* Sr$_{6}$Se$_{2}$TeS$_{3}$ (space group No. 8): HSE (remark: doubtful) electron effective mass m* 0.39 mₑ
* MgAlGaHfO$_{6}$ (space group No. 146): r2SCAN-L electron effective mass m* 0.43 mₑ